Crystal	Case	Method	Remark	Highest harmonic wavenumber of H [cm-1]	Bader charge of H [e]
H_i in a-InGaZnO₄ (quench rate 3 K/ps)	-1 charge state, H–Ga and H–In bond lengths 1.65 and 2.17 Å, shortest H···O distance 2.60 Å	r²SCAN	a learned potential made the glass; this method's wavenumbers just missed their lab check	1558	-0.47